{"compound": "Bi2BeTa2O9", "space_group": "Cc", "method": "r2SCAN", "mass density [g/cm³]": 8.73, "energy relative to competing phases [meV/atom]": 82, "crystal binding energy relative to isolated atoms [eV/atom]": 5.98}
{"compound": "CuScSi2O6", "space_group": "C2/c", "method": "HSE06", "magnetization M [Bohr magnetons per atom]": 0.0}
{"compound": "V2OF8", "space_group": "Cc", "method": "r2SCAN+U+rVV10", "sliding energy barrier [meV/Å^2]": 1.51}
{"compound": "RhZnSb", "space_group": "R-3m", "method": "r2SCAN+rVV10", "magnetization M [Bohr magnetons per atom]": 0.0}
{"compound": "LiAgMgGaAlS5", "space_group": "P2_1", "method": "HSE06", "enthalpy of formation [eV/atom]": -1.1}
{"compound": "aluminum orthoborate (AlBO3)", "space_group": "C2/c", "system": "neutral vacancy on the aluminum sublattice, Al-rich", "method": "r2SCAN", "E_form [eV]": 11.4}
{"compound": "BaCa4Pt2In", "space_group": "C2/m", "method": "r2SCAN", "calculated electronic band gap [eV]": 0.0}
{"compound": "Ir24Zn13Si11", "space_group": "P-3m1", "method": "r2SCAN", "mass density [g/cm³]": 15.23, "energy relative to competing phases [meV/atom]": 67, "crystal binding energy relative to isolated atoms [eV/atom]": 5.48, "D(E_F) [per eV per atom]": 0.20}
{"compound": "sodium cuprate(III) (NaCuO2)", "space_group": "P2_1/c", "method": "r2SCAN+U+rVV10", "mass density [g/cm³]": 4.57, "energy relative to competing phases [meV/atom]": -63}
{"compound": "T′-praseodymium cuprate", "space_group": "I4/mmm", "method": "HSE06", "remark": "4f levels left out", "calculated electronic band gap [eV]": 2.3}
{"compound": "Ra3Mo2O9", "space_group": "R-3c", "method": "HSE06", "calculated electronic band gap [eV]": 4.3}
{"compound": "GdAg7ZnSn3Te4Se8", "space_group": "P1", "method": "r2SCAN", "shear modulus G [GPa]": 11, "tensile modulus [GPa]": 31}
{"compound": "MoTeO6", "space_group": "P21/c", "method": "r2SCAN", "atomic volume [Å3/atom]": 12}
{"compound": "Mg6GaO8", "space_group": "Fm-3m", "method": "r2SCAN", "calculated electronic band gap [eV]": 0.0}
{"compound": "VO2(IO3)", "space_group": "Pc", "method": "the RPA on parting layers (on PBEsol's orbitals, with r2SCAN+D4's spacing and relaxation)", "exfoliation energy per unit area at the RPA level [meV/Å^2]": 33.9}
{"compound": "NbMoSb3Se2S2", "space_group": "P-1", "method": "r2SCAN+D4", "enthalpy of formation [eV/atom]": -0.6}